First-principles data

With r2SCAN, we obtain for the barium strontium indium oxide BaSrIn4O8 in Pm a heat of formation of -2.17 eV atom⁻¹. With PBEsol, we obtain for Sc3InAl2N6 in P3m1 a heat of formation of -1.37 eV atom⁻¹. Calculations on Ba2SrCu6Ga3 intermetallic in C2/m with rMS-RPBEl (remark: doubtful: it includes the strain energy of another functional's geometry) yield a heat of formation of -0.23 eV atom⁻¹. Calculations on Hg2SSe in P-4m2 with vdW-DF2 yield a heat of formation of -0.23 eV atom⁻¹.